First-principles data

A neutral Pd vacancy in Co3PdNi3 in R3 (28-atom cell, from the pure elements) was studied in MACE-MPA-0 (machine-learned potential), where its defect formation enthalpy ΔHf equals 1.66 eV.
Neutral interstitial Mn in SrB2MnO6 in R-3 (40-atom supercell, elemental reference states) was studied in r²SCAN+rVV10 (remark: doubtful: it includes the strain energy of another functional's geometry), where its defect formation enthalpy ΔHf equals 1.02 eV.
Within GGA-PBEsol, a neutral Sc vacancy (site 1 of 2) in Mg-Sc-Cu compound MgSc4Cu5 in P4/mmm (40-atom supercell, elemental reference states) (remark: doubtful) is found to have a defect formation enthalpy ΔHf of 2.43 eV.
Within DFT-LDA, a neutral Ge vacancy (site 2 of 2) in YGe2TaO8 in I-4m2 (36-atom supercell, elemental reference states) (remark: doubtful: it includes the strain energy of another functional's geometry) is found to have a defect formation enthalpy ΔHf of 11.64 eV.
A neutral Ti vacancy in Hf-Ti-Al compound HfTiAl4 in F-43m (48-atom supercell, elemental reference states) was studied in GGA-PBEsol, where its defect formation enthalpy ΔHf equals 2.78 eV.
A neutral As vacancy (site 2 of 6) in In2Ga3BAs6 in Pmm2 (24-atom cell, from the pure elements) was studied in r²SCAN, where its defect formation enthalpy ΔHf equals 2.53 eV.
Within r²SCAN, a neutral O vacancy (site 1 of 5) in Y6TaNbO14 in C2/m (44-atom cell, from the pure elements) is found to have a defect formation enthalpy ΔHf of 6.12 eV.
Neutral interstitial Al in Y2ScNiCu2Al3 in Amm2 (36-atom supercell, elemental reference states) was studied in HSE (remark: doubtful: it includes the strain energy of another functional's geometry), where its defect formation enthalpy ΔHf equals 1.11 eV.